Calculations on interstitial hydrogen diffusion in TaN (tantalum mononitride) in No. 189 with r2SCAN meta-GGA (remark: not checked against measurements) yield a migration barrier for diffusion in three dimensions (without zero-point energy) of 3.07 eV and a migration barrier for diffusion in three dimensions (with zero-point energy) of 3.12 eV. With DD-RSH-CAM, we obtain for an interstitial palladium atom in diamond (carbon) (remark: a lower state may be missing; not converged with the cell's size; this method missed its lab check on levels) an emission width at 300 K (hole capture at charge -1) of 0.34 eV. With ωB97M-V//ωB97X-D3(BJ), we obtain for the gas-phase fragmentation [VH4]⁺ (rearranged structure) → H⁺ + VH3 (remark: not checked against measurements) a dissociation energy at 0 K of 8.64 eV. Calculations on one Ta atom on free-standing monolayer 1H-MoTe2 with two Te vacancies, one in each face and as close as they can be with HSE06+rVV10 on r²SCAN+rVV10 geometries (remark: not checked against measurements; leaving the opening costs more) yield a barrier to pass through the sheet from where it lands of 0.99 eV. With rev-vdW-DF2, we obtain for the loss of one H atom from adsorbed CH3 to the Ru(10-15) surface, leaving CH2* and H* (remark: this method missed its lab check) an activation barrier from the adsorbed reactant of 0.57 eV. Calculations on iron at the silicon position in quartz (silicon dioxide) in No. 154 (net magnetization 4 μB (q = 0), 5 μB (q = -1), metastable geometry for q = -1) with HSE06 hybrid DFT (remark: such barriers missed their lab check, and real ones can be far lower) yield a Marcus capture barrier (hole capture at charge -1) of 0.22 eV. Calculations on the reactant-side complex on the gas-phase potential energy surface for MoO2Br2 + SiH(NH2)3 → MoH(O)(OSi(NH2)3)Br2 (singlet; second reactant: a molecular model of a hydride on nitride; surface modeled: silicon nitride) with ωB97M-V//ωB97X-D3(BJ) (remark: not checked against measurements) yield an enthalpy at 298 K relative to the separated reactants of -66.3 kJ/mol. Calculations on a free pair of neutral antimony and rhenium atoms (lowest-lying state found, measured from the free-atom dissociation limit) with scalar-relativistic LDA (remark: not checked against measurements) yield an interaction energy (0.9 Å apart) of 461.8 eV and an interaction energy (1 Å apart) of 291.8 eV. Calculations on Zr(CH2)(CH3)* dissociation to Zr(CH3)* and CH2* on the Si termination of ZrSi2(021) (c < a < b setting) with RPBE//rev-vdW-DF2 (remark: the barrier may be too low, as DFT didn't follow the whole path) yield an activation barrier from the adsorbed reactant of 1.00 eV. Calculations on an interstitial nickel atom in wurtzite gallium(III) nitride in No. 186 (lowest-energy structure taken separately for each charge) with DD-r²SCAN (remark: not checked against measurements) yield a relaxation volume (charge +1, Fermi level at the valence band top) of 11.0 Å³, a relaxation volume (charge +1, Fermi level at the conduction band bottom) of 17.0 Å³, a slope of the formation energy with tensile biaxial strain in the (001) plane (charge +1, Fermi level at the valence band top) of -243 meV/%, a slope of the formation energy with tensile strain under uniaxial stress along [100] (charge +1, Fermi level at the valence band top, minimum over orientations) of -91 meV/% and a slope of the formation energy with tensile strain under uniaxial stress along [100] (charge +1, Fermi level at the valence band top, maximum over orientations) of -64 meV/%. With ωB97M-V/SMD//B3LYP-D4, we obtain for the aqueous oxidation of the Si-C bond of SiF3-CH3 (a cluster model of a low-k organosilicate) by H2O2 with F⁻ (3 extra waters included explicitly, relative to the preassociated etchant at 1 M, multistep oxidation path) (remark: this method missed its lab check; probably too high, as this functional overestimates saddles with a long O-O bond) a Gibbs energy barrier at 25 °C (largest rise from the reactants or any minimum reached first, even off the path) of 142.3 kJ/mol and a log10 of the Eyring rate per bond in s⁻¹ (25 °C, 1 mol/L of preassociated etchant) of -12.1. With r²SCAN+rVV10, we obtain for an MFM capacitor at V = 0 (film: Pca21 Hf0.5Zr0.5O2 (111), both electrodes: Ru (0001)) (6 cation planes thick, ordered alloy, hcp Ru strained to fit the film, abrupt single-domain model, polarization counted from cubic fluorite, polarized from bottom to top, with one added H atom just above cation plane 4 from the bottom (by its place in the cubic fluorite), one per 45 Å², neutral cell) (remark: not checked against measurements) a distance from the added H to the nearest O (after relaxation) of 0.97 Å and a distance from the added H to the nearest Hf (after relaxation) of 2.41 Å. With r2SCAN meta-GGA, we obtain for a nitrogen-site vacancy neighboring carbon at the nitrogen position in beta-silicon nitride (charge 0, Cs symmetry, atom: the defect's C, with 3 Si as neighbours) a single-atom (Einstein) wavenumber (stiffest axis, with all other atoms held) of 1091 cm-1, a single-atom (Einstein) wavenumber (middle axis, with all other atoms held) of 930 cm-1 and a single-atom (Einstein) wavenumber (softest axis, with all other atoms held) of 400 cm-1. Calculations on gaseous Mo(C4H6) (name: (butadiene)molybdenum) with ωB97M-V//ωB97X-D3(BJ) (remark: a ground state's spin is unsure) yield a Mo 4d share of the orbital emptied by vertical ionization of 79 %, a C 2p share of the orbital emptied by vertical ionization of 18 % and a root-mean-square radius of the orbital emptied by vertical ionization of 1.5 Å. Calculations on the YH(OH)⁻ + H dissociation channel of electron attachment to an isolated YH2(OH) molecule with r²SCAN-D4//ωB97X-D3(BJ) (remark: not checked against measurements) yield a thermochemical threshold energy at 0 K of 2.25 eV. With CCSD(T)//ωB97X-D3(BJ), we obtain for the gas-phase dissociative ionization e⁻ + MoMe5 → MoMe4 + CH3⁺ + 2 e⁻ (remark: not checked against measurements) a thermochemical threshold energy at 0 K of 11.20 eV.